DFT results

According to r2SCAN+rVV10, the (110) surface of titanium tungsten chromium nitride (TiW2CrN2) [P4mm, No. 99] (8.4 Å slab) (remark: doubtful: it includes the strain energy of another functional's geometry) has a surface energy of 2.53 J/m².